Calculated properties

Formula, Symmetry, Case, Method, Remark, Smallest-magnitude principal value of the ¹³C hyperfine tensor [MHz], Principal ¹³C hyperfine coupling constant of intermediate magnitude [MHz], Largest-magnitude principal value of the ¹³C hyperfine tensor [MHz], Core spin-polarisation contribution to the ¹³C Fermi contact term [MHz]
carbon, #227, "substitutional Mg paired with substitutional Sn (Mg_C–Sn_C), charge -1, spin 1/2, about C1 symmetry, nucleus: C with 3 C at 1.43 to 1.55 Å and 1 Mg at 1.82 Å, with the most spin", HSE06 hybrid DFT, -, 116, 116, 261, -57.6
4H-carborundum, -, "Pt on the Si site (Pt_Si), 4H polytype, charge 0, spin 1, on the hexagonal site of Si, about Cs symmetry, nucleus: C with 3 Si at 1.85 to 1.86 Å and 1 Pt at 2.09 Å, 2.09 Å from the atom with the most spin", HSE06 hybrid DFT, the ground state is unsure, 11.8, 14.8, 45.0, -13.1